First-principles data

| crystal | symmetry | case | method | result |
|---|---|---|---|---|
| monoclinic Mo$_{3}$Zr$_{2}$Ge$_{4}$ | P2$_{1}$/c | - | PBEsol | volume 16.3 Å³ per atom |
| hexagonal In$_{3}$PdCa$_{3}$Ge$_{2}$ | P$\bar{6}$2m | (10$\bar{1}$0) face, 12.6 Å slab | r2SCAN | surface energy 0.93 J/m² |